Simulation summary

vapor-phase reaction of Ni(acac)2 with AlH₃ to form NiH(acac) and AlH₂(acac), acac: acetylacetonate
functional: ωB97X-D3(BJ)
remark: a ground state's spin is unsure
d(Ni-O) for the reacting bond of reactant 1: 1.93 Å
MBO(Ni–O) for the reacting bond in the first reactant: 1.03
q_Hirshfeld(Ni) in the first reactant: 0.42 e

transition state of the gas-phase silylation Ni(acac)2 + SiH4 → Ni(SiH3)(acac) + Hacac, triplet path; Hacac: acetylacetone (enol), acac: acetylacetonate
functional: ωB97X-V
distance between the Ni and O atoms of the bond being broken: 2.00 Å
Mayer bond order for the Ni-O bond being cleaved: 0.64
distance between the H and Si atoms of the bond being broken: 1.95 Å
Mayer bond order for the H-Si bond being cleaved: 0.34
interatomic distance R(Ni-Si) of the incipient bond: 2.50 Å
BO_Mayer(Ni–Si) of the forming bond: 0.61

gaseous Ni(dmap)⁻, triplet, anion of: (1-dimethylamino-2-propoxo)nickel
functional: ωB97X-D3(BJ)
remark: a ground state's spin is unsure
Ni–O separation: 1.950 Å
Ni–N separation: 2.146 Å
θ(N–Ni–O): 85 °